Calculations on Y_Ni substitutional defect in amorphous Ni50Ta50 (mean over sites) with r2SCAN (remark: not checked against measurements; a learned potential made the glass; only 1 site gave a value; sites were chosen for an easy hop of the host's atom) yield a migration energy for exchange with a neighbouring Ni vacancy of 0.27 eV.